Simulation summary

harmonic transition-state theory on optB88-vdW//rev-vdW-DF2 predicts that the surface reaction CH2CH(ads) + O(ads) → CH2C(ads) + OH(ads) on Mo(111) (remark: the same calculation in rev-vdW-DF2 missed its lab check on barriers) has a log10 of the forward rate constant in site⁻¹ s⁻¹ at 200 °C and unit coverages of 4.3, a log10 of the forward rate constant in site⁻¹ s⁻¹ at 300 °C and unit coverages of 5.9, a log10 of the forward rate constant in site⁻¹ s⁻¹ at 400 °C and unit coverages of 7.0 and a log10 of the reverse rate constant in s⁻¹ at 300 °C, per site at unit coverages of 7.0.

harmonic transition-state theory on optB88-vdW//rev-vdW-DF2 predicts that formation of cyclo[C(CC)CCC(CH)CHCH]* and H* from cyclo[C(CC)CCC(CH2)CHCH]* on the Ru(10-15) facet (remark: the same calculation in rev-vdW-DF2 missed its lab check on barriers) has a decadic logarithm of the forward rate coefficient in s⁻¹ at 200 °C of 4.6, a decadic logarithm of the forward rate coefficient in s⁻¹ at 300 °C of 6.1, a decadic logarithm of the forward rate coefficient in s⁻¹ at 400 °C of 7.1 and a log10 of the reverse rate constant in s⁻¹ at 300 °C, per site at unit coverages of 7.7.